Simulation summary

We ran transition-state theory on rev-vdW-DF2//r²SCAN+rVV10 (no better than guessing on published processes) on the initial uptake of tricarbonyl(trimethylenemethane)ruthenium after the inhibitor bis(dimethylamino)dimethylsilane (100 Pa; a layer with a one-molecule gap in each cell wherever it stays) on bare Ru(0001) versus amorphous Si₃N₄ with surface densities of 4.3 nm⁻² NH₂ and 4.3 nm⁻² NH (precursor supplied at 10 Pa) (remark: this method missed its lab check on sticking probabilities; first steps on ideal surfaces, not a film's selectivity; one patch of a glass that a learned potential made; the limits are for a further step that takes 1 s or no time; the slab has a lower form; this approach missed its lab check on selectivity; uptake on Ru(0001) may be too high) and found that its lower bound on the uptake rate on Ru(0001) relative to that on Si₃N₄ at 150 °C, as log10 is 10.0, its lower bound on the uptake rate on Ru(0001) relative to that on Si₃N₄ at 250 °C, as log10 is 8.9, its lower bound on the uptake rate on Ru(0001) relative to that on Si₃N₄ at 350 °C, as log10 is 8.2, its upper limit of log10 of the uptake rate on Ru(0001) over that on Si₃N₄ at 150 °C is 15.1, its upper limit of log10 of the uptake rate on Ru(0001) over that on Si₃N₄ at 250 °C is 14.4 and its upper limit of log10 of the uptake rate on Ru(0001) over that on Si₃N₄ at 350 °C is 12.8. When Zr(NEtMe)4 adsorbed on bare Pt(111) (associative (non-dissociative) adsorption at 0.60 nm⁻²) is calculated with rev-vdW-DF2, the shortest interfacial Zr-Pt bond, adsorbate Zr to substrate Pt is 2.84 Å. We ran HSE06 on r²SCAN geometries on an O atom (bonded to 1 In and 3 Ga; 3.10 Å from the defect) at an O vacancy (charge 0; the missing O was bonded to 3 In and 1 Zn; nearest metals In at 1.4 Å, In at 2.0 Å, In at 2.7 Å, Zn at 2.7 Å and Ga at 3.1 Å) in a-InGaZnO₄ (cooling rate 3 K/ps) (remark: such values missed their lab check; a learned potential made the glass; it may ionize in a larger cell) and found that its C_Q(¹⁷O) is 2.73 MHz. When the gas-phase dissociative ionization e⁻ + MoMeCl → MoMe + Cl⁺ + 2 e⁻ is calculated with r²SCAN-D4//ωB97X-D3(BJ) (remark: not checked against measurements), the Eth (thermochemical, 0 K) is 17.08 eV. When P on As's site in cubic BAs [F-43m] (neutral, 1e20 defects/cm³) is calculated with PBEsol (partly with r²SCAN force constants) + T-matrix and Boltzmann transport (remark: the same calculation in r2SCAN missed its lab check), the kL (T = 200 K) is 349 W/m·K, the kL (T = 400 K) is 209 W/m·K and the kL (T = 600 K) is 157 W/m·K. We ran HSE06 at r²SCAN's lattice on a scandium dopant on a silicon site neighboring hydrogen in an interstitial position in 4H-SiC (4H host, defect with charge 0 and Cs point-group symmetry) and found that its H-C bond distance at the defect site is 1.085 Å. When a Zn atom (neighbours O at 1.86, 1.88 and 2.05 Å; nearest metal Zn at 2.95 Å; 2.16 Å from the defect) at an O vacancy (charge +1; the missing O was bonded to 1 Ga and 2 Zn; nearest metals Ga at 1.8 Å, Zn at 2.0 Å, Zn at 2.2 Å, In at 2.9 Å and Ga at 3.4 Å) in amorphous In-Ga-Zn oxide (In:Ga:Zn = 5:1:3) is calculated with LAK on r²SCAN geometries (remark: a learned potential made the glass; this form is never the stable one in HSE06), the l = 0 component of the spin population in the atom's PAW augmentation sphere is 0.001 electrons, the p-electron spin moment of the atom within its PAW sphere is 0.011 electrons and the spin-up minus spin-down d occupation in the atom's PAW sphere is 0.012 electrons. We ran HSE06 on carbon in an interstitial position in Si (most stable geometry for each charge state) and found that its (0/−1) CTL above the VBM is 1.00 eV, its pressure derivative of the (0/-1) level position above the valence-band maximum is -11 meV/GPa and its d(EC − ET)/dp, 0/-1 level is -6 meV/GPa. In experiments on Si (Fd-3m), the defect level above the valence band is 1 eV (for C, acceptor (0/-), interstitial). We ran r²SCAN+rVV10//rev-vdW-DF2 on BHOCH(CH₂N(CH₃)₂)(CH₃)* → dmap* + BH* on Ni(111) (dmap: 1-dimethylamino-2-propoxide) (remark: the same calculation in rev-vdW-DF2 missed its lab check) and found that its forward activation barrier from the adsorbed reactant is 1.17 eV. We ran ωB97M-V//ωB97X-D3(BJ) on the gas-phase fragmentation of AlCl(OH₂)⁺ to Cl⁺ and neutral Al(OH₂) (remark: not checked against measurements; a structure keeps a stray imaginary mode) and found that its ΔE of dissociation at 0 K is 10.58 eV. We ran r²SCAN+rVV10 on the reaction HF(g) → HF(surface, split or whole) on monoclinic HfO₂ (-111), hydroxylated to 2.3 terminal and 2.3 bridging OH per nm², with 1.5 HF adsorbed per nm² (surface area of 1.31 nm² per cell) (remark: not checked against measurements) and found that its mean ΔE_rxn from zero up to this coverage is -1.92 eV and its mean energy of reaction for raising the coverage from 0.8 per nm² to this value is -1.81 eV. We ran HSE06 on r²SCAN+rVV10 geometries on the (010) 180° domain wall in orthorhombic Pca21 Hf₀.₅Zr₀.₅O₂ (with the tetragonal pattern reversed and the polar layers in register, which is locally Pbca, cations ordered in planes that alternate along c, at -1% biaxial strain across the polar axis) (remark: not checked against measurements) and found that its domain wall formation energy per unit area is -30.8 mJ/m² and its Eb for whole-wall migration by one step, oxygen staying within its cation tetrahedron is 450.1 mJ/m². We ran r²SCAN on an O atom (bonded to 3 In and 1 Ga; 2.68 Å from the defect) at interstitial H (charge +1; as a hydroxyl; nearest metals In at 2.5 Å, In at 2.6 Å, In at 2.7 Å, In at 2.9 Å and In at 3.1 Å) in amorphous multicomponent oxide with In, Ga and Zn cations in a mole ratio of 10:1:1 (remark: not checked against measurements; a learned potential made the glass; includes a lasting rearrangement of the glass; without the cell's charged background, about 0.2 eV higher per unit of positive charge; with the core hole its sign may differ) and found that its initial-state ΔBE(O 1s) vs. the O mean in the defect-free film is -0.08 eV and its defect-induced initial-state shift in the O 1s binding energy of the same atom is 0.03 eV. We ran transition-state theory on optB88-vdW//r²SCAN+rVV10 on the reaction [C4H7O2]* + Ru(EtCp)2 → EtCp* + [C4H7O2]Ru(EtCp) (Ru(EtCp)2 = bis(ethylcyclopentadienyl)ruthenium) at a full inhibitor layer of butanoic acid (bound by nPrCOOH + NH2* → C4H7O2* + NH3; 4.3 per nm²), less one molecule per cell, on amorphous Si3N4 with 4.3 NH2 and 4.3 NH per nm² (1.16 nm² cell, gas at 10 Pa) (remark: not checked against measurements; from a constrained structure, not a true saddle; its edge-sharing tetrahedra may be unusually reactive; one patch of a glass that a learned potential made; the final products' energy is unknown; the slab has a lower form; with estimated vibrations) and found that its log10(r_net / s⁻¹) per site at 150 °C, competing reactions neglected is -51.5, its log10(r_net / s⁻¹) per site at 250 °C, competing reactions neglected is -41.9 and its log10(r_net / s⁻¹) per site at 350 °C, competing reactions neglected is -35.4. We ran ωB97M-V//ωB97X-D3(BJ) on gaseous WCl5(NHMe) (name: pentachloro(methylamido)tungsten) and found that its nitrogen 2p content of the orbital vacated by vertical electron removal is 48 %, its chlorine 3p content of the orbital vacated by vertical electron removal is 32 %, its tungsten 5d content of the orbital vacated by vertical electron removal is 9 %, its hydrogen 1s content of the orbital vacated by vertical electron removal is 7 % and its root-mean-square radius of the orbital emptied on vertical ionisation is 2.0 Å. When the gas-phase dissociative electron attachment e⁻ + dmap → (CH3)2NCH2CHCH3⁻ + O (parent molecule: 1-dimethylamino-2-propoxyl radical) is calculated with ωB97M-V//ωB97X-D3(BJ) (remark: not checked against measurements), the Eth (thermochemical, 0 K) is 4.00 eV. We ran optB88-vdW//rev-vdW-DF2 on H atom transfer from adsorbed COH to the Al-terminated Al₃Ti(110) surface, leaving CO* (remark: not checked against measurements) and found that its energy of reaction with all species adsorbed separately is -0.78 eV. When W in the Σ7 (0001) twist grain boundary of HCP Ru (1.33 nm² per solute atom) is calculated with r²SCAN (remark: only its sign was checked against measurements), the Rice-Wang strengthening energy per solute atom (positive = strengthening, negative = embrittling), solute left at its as-cleaved site is 0.21 eV and the Δ(2γ_int), solute left at its as-cleaved site is 0.03 J/m^2. We ran r²SCAN+rVV10 on a Cl atom (in Cl5W; bonded to W; Cl-W 2.25 Å; one of 2 alike) of reacted WCl6 (split into Cl5W (on Ir and O) and Cl (on Ir)) on (111) surface of iridium with 25% of its fcc hollows occupied by oxygen in a 2×2 superstructure (surface coverage 0.98 nm⁻²) (remark: other products may be lower) and found that its Δz above the uppermost heavy atom of the adsorbate-free surface is 3.4 Å. When ZrO₂:Ca (Pca2₁, 3.12% cation-site substitution, 1.56% of O sites vacant for charge balance) ((111) film with εxx = εyy = 0% in the film plane, one quasirandom Zr₃₁CaO₆₃ supercell, monodomain, index 1 for the long axis, index 3 for the polarization direction relative to fluorite) is calculated with r²SCAN+rVV10 (remark: not checked against measurements), the piezoelectric stress coefficient e33 is -1.49 C/m², the piezoelectric stress coefficient e31 is -1.34 C/m², the piezoelectric stress coefficient e32 is -1.85 C/m², the piezoelectric stress coefficient e15 is -0.20 C/m² and the piezoelectric stress coefficient e24 is 0.69 C/m². We ran r²SCAN+rVV10 on La/Ta co-substituted Pca2₁ ZrO₂ (La on 12.5% of cation sites, Ta on 12.5% of cation sites) (zero external stress, one Zr₂₄La₄Ta₄O₆₄ SQS supercell, one domain, index 1 for the long axis and 3 for the polar axis, pointing along P relative to fluorite) (remark: the polar phase is strongly distorted) and found that its unrelaxed-ion elastic constant C33 is 422 GPa. We ran PBE0-D3(BJ)//ωB97X-D3(BJ) on the gas-phase dissociative electron attachment e⁻ + ZrEt → Zr⁻ + C2H5 (remark: not checked against measurements; a ground state's spin is unsure; an atom's spin-orbit lowering may be too small) and found that its Eth (thermochemical, 0 K) is 1.87 eV. We ran PBE0-D3(BJ)//ωB97X-D3(BJ) on the gas-phase ion-pair formation e⁻ + CuCp(N2) → Cu(N2)⁺ + Cp⁻ + e⁻ (remark: not checked against measurements) and found that its Eth (thermochemical, 0 K) is 8.46 eV. When the mean line of the regular O atoms 3 to 5.5 Å from the metal in the amorphous Al2O3 in a stack of metal-insulator-metal structure with W(110) electrodes and an amorphous Al₂O₃ dielectric is calculated with LAK ΔSCF on r²SCAN geometries (remark: one small model of the interface; the stack has a lower, rebuilt form; the oxide's binding energies are probably too high), the oxygen 1s photoelectron binding energy Eb below the Fermi level, calibrated to one experimental reference line is 531.98 eV. When hexane adsorbed on hydroxylated α-Al2O3(0001), with 15.3 bridging OH per nm² (associative (non-dissociative) adsorption at 0.73 nm⁻²) is calculated with r²SCAN+rVV10 (remark: not checked against measurements), the E_slab+ads − E_slab − E_ads,free is -0.61 eV. We ran r²SCAN + dilute-defect thermodynamics on AlSc [#221] (Sc-rich by 0.2 at.%) (remark: this method missed its lab check on diffusion in compounds; a lower path may exist) and found that its total effective activation energy Q for diffusion by Sc_i at 300 °C, sum of interstitial formation and migration terms is 4.68 eV. When a C atom (in C2H4O2; bonded to 3 H and C) of reacted acetic acid (turned into C3H7O2 (with CH3 from the slab, on Si)) on amorphous SiO2 with 2.1 OSiMe3 and 2.1 OH per nm² (surface coverage 0.69 nm⁻²) is calculated with r²SCAN ΔSCF on r²SCAN+rVV10 geometries (remark: its lab check passed, but had no case like this; one small patch, and a learned potential made the glass; the surface is metastable, as it has a lower form; other products may be lower), the C 1s core-level binding energy (CLBE, from the surface's pre-adsorption vacuum level, aligned to one measured peak) is 289.69 eV. We ran rev-vdW-DF2 on ClF3 adsorbed on bare CoSi2(111), ending in a Si-Co-Si trilayer (coverage 0.91 per nm², reacted: split into Cl (on Si) and 3 × F (on Si), 3 Cl-F bonds opened) (remark: not checked against measurements; distant slab atoms move, so it may depend on the cell's size) and found that its reactive adsorption energy relative to the gas-phase molecule (negative = exothermic) is -11.86 eV. We ran r²SCAN+rVV10//rev-vdW-DF2 on Ni(iPr-amd)2 adsorbed on Ni-terminated δ-Ni2Si(100) (axes b < a < c) (iPr-amd: N,N'-diisopropylacetamidinate) (remark: the same calculation in rev-vdW-DF2 missed its lab check) and found that its chemisorption or physisorption energy (negative if bound) is -3.63 eV and its formation energy ΔEf with respect to solid nickel and gaseous CH₄, NH₃ and H₂ is 13.21 eV. When the polar dissociation of an isolated AlCl₂(NCO) molecule to AlCl(NCO)⁺ and Cl⁻ by electron impact is calculated with r²SCAN-D4//ωB97X-D3(BJ) (remark: not checked against measurements), the Eth (thermochemical, 0 K) is 9.20 eV. We ran rev-vdW-DF2 on Mo(PF2)2(PF3)2 adsorbed on Mo(110) (remark: some starts fell apart, so it may be short-lived) and found that its net Bader charge of the adsorbate is -1.36 e, its ΔΦ upon adsorption (1 adsorbate per 1.75 nm²) is 0.56 eV and its highest unscaled harmonic adsorbate frequency ω_max is 836 cm⁻¹. We ran CCSD(T)//ωB97X-D3(BJ) on the gas-phase conversion of MoO₂Br₂ to MoO₂BrCl via protonolysis by HCl with release of HBr (remark: the same calculation in ωB97M-V missed its lab check on transition metals' reaction enthalpies) and found that its enthalpy of reaction at 298 K is 7.7 kJ/mol.